Calculated properties

Task: estimate the GGA-PBEsol result for the Nb₂WRuO₈ (010) surface [Cmmm, No. 65] (3.4 Å thin film) (remark: doubtful: a missing or small moment may come from starting with too little spin, or none).
Answer: E_vac − E_F 6.47 eV

Q: What does HISS+SOC give for a (101̄0) surface slab of Ta₂NbP₃ (thickness ≈ 10 Å, indexed as {11-20} in the underlying hexagonal cell, Mo substituted for the outermost Ta)?
A: The E_vac − E_F is 4.29 eV.